Computed values

DFT-LDA run on antiperovskite Sr3SnO, substitutional Bi impurity at the Sn site (Bi_Sn), 1/7 substitution (remark: doubtful: it includes the strain energy of another functional's geometry) finished: substitution energy = -0.15 eV
PET-MAD-S 1.6 (machine-learned potential) run on NbSiC2 (R3m), substitutional Al impurity at the Si site (Al_Si), 1/7 substitution finished: substitution energy = -0.19 eV
DFT (PBE) run on FePd (R-3m), substitutional Cr impurity at the Fe site (Cr_Fe), 1/16 substitution finished: substitution energy = 0.89 eV
DFT (r2SCAN) run on Co3NiSi8 (Pmmm), substitutional Ge impurity at the Si site (Ge_Si) (next to 4 Co), 1/16 substitution finished: substitution energy = 0.79 eV
PET-MAD-S 1.6 (machine-learned potential) run on TiTaNb2C2 (P3m1), substitutional vanadium impurity at the Ta site, 1/4 substitution finished: substitution energy = 0.48 eV
RPBE run on Y2Sc2AlN5 (R3m), substitutional O impurity at the N site (O_N) (next to 6 Y), 1/15 substitution (remark: doubtful: it includes the strain energy of another functional's geometry) finished: substitution energy = -3.07 eV
DFT (PBE) run on Ti2TaAl5 (P4/mmm), substitutional W impurity at the Ta site (W_Ta), 1/4 substitution (remark: doubtful: it includes the strain energy of another functional's geometry) finished: substitution energy = 0.60 eV
DFT (PBEsol) run on 4H-SiC, substitutional Ga impurity at the Si site (Ga_Si) (site 2 of 2), 1/16 substitution finished: substitution energy = 2.69 eV
DFT (PBE) run on MgZnGe2O6 (R3), substitutional Cd impurity at the Mg site (Cd_Mg), 1/4 substitution finished: substitution energy = 3.99 eV
revPBE run on orthorhombic Ca2Sn, substitutional Sr impurity at the Ca site (Sr_Ca) (4-fold site), 1/16 substitution finished: substitution energy = 0.13 eV
DFT (PBEsol) run on Zr4C3N (R-3m), substitutional O impurity at the N site (O_N), 1/4 substitution finished: substitution energy = -1.84 eV
DFT (PBEsol) run on AlInGa4P4As2 (Cm), substitutional Si impurity at the P site (Si_P) (next to 1 Al and 3 Ga), 1/12 substitution finished: substitution energy = 1.74 eV